| Crystal | Space group | Method | Result |
|---|---|---|---|
| monoclinic ZnIO4H | No. 9 | r2SCAN+rVV10 | average volume per atom 13.8 Å^3/atom |
| monoclinic Be4IBrF6 | No. 8 | r2SCAN | net magnetic moment μ 0.00 μ_B/atom |
| orthorhombic AlBe7Li5K8F30 | No. 25 | r2SCAN+rVV10 | frequency of the softest optical mode at the Brillouin-zone center 66 cm⁻¹; maximum zone-center phonon frequency with LO-TO splitting 953 cm⁻¹ |
| tetragonal AgCs5Cl4 | No. 123 | r2SCAN, of the electrons alone, at long wavelengths | refractive index (RI) 1.888; double refraction 0.205 |
| monoclinic Zn3Hg4Tm2 | No. 12 | a learned potential, quasi-harmonic to first order, on a structure that the potential relaxed and DFT didn't | α_L (directional avg., 300 K, ML potential) 18.8 ×10⁻⁶ K⁻¹; Grüneisen γ (300 K, ML potential) 2.08; constant-volume temperature derivative of pressure at room temperature from a machine-learned force field 4.28 MPa/K |
| CaGa2 | Imma | r2SCAN | electrical resistivity due to phonon scattering at room temperature in the direction of highest conductivity, calculated with r²SCAN 24.05 μΩ-cm; r2SCAN electrical resistivity anisotropy ratio (max/min) 2.17; Ziman resistivity ρ_e-ph at T = 77 K (r²SCAN) 5.65 μΩ-cm; phonon-limited temperature coefficient of resistivity α (r2SCAN, 300 K) 0.356 % per K; Drude mean free time of electrons at room temperature from the r2SCAN functional 13.0 fs; unscreened plasma frequency ω_p from the r²SCAN functional 3.36 eV |
| tetragonal TlRb5S4 | No. 111 | time-dependent LDA | main EELS peak energy (TDDFT) 22.2 eV |
| Cd(OH)Br | P3m1 | r2SCAN+rVV10 | crystallographic density D_x 5.44 g/cc; E_compound − E_competing phases 0 meV per atom; atomization energy per atom 3.15 eV/atom |